transition-state theory on HSE06-D3(BJ)//r2SCAN+rVV10 with a CCSD(T) cluster correction predicts that the etch step (*Si)SiF3 + HF(g) + NH3(g) → *SiH + NH3(g) + SiF4(g) (HF breaking the last Si-Si back bond, with NH3 as the proton's relay; once the site has reacted with 2 HF) on H-terminated Si(111) with one H per top-layer Si atom (1.15 nm² cell) (remark: r2SCAN+rVV10 missed its lab check on barriers) has a base-10 logarithm of the forward rate constant in s⁻¹ at 25 °C, with the adsorbed state as the initial state of 1.5, a base-10 logarithm of the forward rate constant in s⁻¹ at 250 °C, with the adsorbed state as the initial state of 5.2 and a base-10 logarithm of the forward rate constant in s⁻¹ at 600 °C, with the adsorbed state as the initial state of 7.1.
transition-state theory on HSE06-D3(BJ)//r2SCAN+rVV10 predicts that the reaction O-AlMeCl* + H2O → O-AlCl(OH)* + CH4 (co-reactant's ligand exchange; following O-H* + AlMe2Cl → O-AlMeCl* + CH4; the grafted Al is bonded to one O and two OH of the surface) on hydroxylated α-Al2O3(0001) surface (15.3 bridging OH nm⁻²) (1.37 nm² cell) (remark: r2SCAN+rVV10 missed its lab check on barriers) has a base-10 logarithm of the rate constant (s⁻¹) at 300 °C, with the adsorbed state as the initial state of 6.3 and a base-10 logarithm of the rate constant (s⁻¹) at 400 °C, with the adsorbed state as the initial state of 7.1.
transition-state theory on HSE06-D3(BJ)//r2SCAN+rVV10 with a ωB97M-V cluster correction gives the reaction CH3* + H* → CH4(g) (recombinative desorption) at neighbouring atoms of two dimers in one row (Ge-CH3 and Ge-H) on H/Si(001)-(2×1), H-covered everywhere but the reaction site (2.36 nm² cell) (remark: r2SCAN+rVV10 missed its lab check on barriers; a state with two lone dangling bonds may have a lower, spin-polarized form) a log₁₀ of the first-order rate constant for crossing the barrier from the start of the path, in s⁻¹, at 400 °C of -7.9, a log₁₀ of the first-order rate constant for crossing the barrier from the start of the path, in s⁻¹, at 600 °C of -3.0, a log₁₀ of the first-order rate constant for crossing the barrier from the start of the path, in s⁻¹, at 800 °C of 0.0 and a log₁₀ of the first-order rate constant for crossing the barrier from the start of the path, in s⁻¹, at 1000 °C of 2.1.
transition-state theory on r2SCAN+rVV10 predicts that the reaction O-SiH3* + NH2 → O-SiH2* + NH3 (hydrogen abstraction by a radical; following O-H* + SiH3(NiPr2) → O-SiH3* + HNiPr2; the grafted Si is bonded to one O of the surface) on (101) surface of α-cristobalite SiO2 with 4.9 Q³ silanols per nm² (1.63 nm² cell) (remark: not checked against measurements; depends by tenths of an eV on whether the radical is hydrogen-bonded; depends on whether the radical takes a hydrogen bond) has a log_10 k(300 °C) for barrier crossing by the adsorbed reactant (k in s⁻¹) of 9.5 and a log_10 k(400 °C) for barrier crossing by the adsorbed reactant (k in s⁻¹) of 9.7.